Computed values

The substitutional-interstitial Ru-C pair (Ru on the Cu site) in Cu (copper) (Fm-3m) (108-site supercell, 1.84 Å apart, sharing 4 host neighbours, C beside 5 Cu) was studied in RPBE on rescaled r²SCAN geometries (remark: not checked against measurements), where its pair binding energy (positive when binding is favorable) equals 1.059 eV.